DFT-HSE06 predicts that monoclinic ScYRb₂Se₂S₂ in P2/m has an ω_max(Γ) of the simulation cell of 277.4 cm^-1 and an enthalpy of mixing ΔH_mix from the P2/m end members Rb₂YScSe₄ and Rb₂YScS₄ of 4.921 meV/atom.
DFT-r2SCAN predicts that rhombohedral SbP₃ in R3 has an ω_max(Γ) of the simulation cell of 408.7 cm^-1.
DFT-PBEsol predicts that antiperovskite Sc₃BIn in Pm3̄m has an ω_max(Γ) of the simulation cell of 517.3 cm^-1, a Poisson's ratio (Voigt–Reuss–Hill average) of 0.218, a polycrystalline longitudinal sound velocity of 6.061 km/s, a shear sound speed (polycrystalline) of 3.639 km/s and a Debye temperature derived from elastic moduli of 441.8 K.
N12 gives monoclinic CdAgCuSiS₂Te₂ in C2 an ω_max(Γ) of the simulation cell of 463.9 cm^-1.
r2SCAN+D4 gives orthorhombic Mg₃SeS₂ in Cmcm an ω_max(Γ) of the simulation cell of 407.3 cm^-1 and an enthalpy of mixing ΔH_mix from the P63/mmc end members MgSe and MgS of 10.14 meV/atom.
r2SCAN+D3(BJ)-ATM gives orthorhombic TiLuNO₂ in I2₁2₁2₁ an ω_max(Γ) of the simulation cell of 889.5 cm^-1.
r2SCAN+D3(BJ) gives monoclinic BiInSe₂Te in Cm an ω_max(Γ) of the simulation cell of 182.2 cm^-1.
DFT-r2SCAN gives monoclinic Cd₂HgTeSe₂ in Cm an ω_max(Γ) of the simulation cell of 184.8 cm^-1.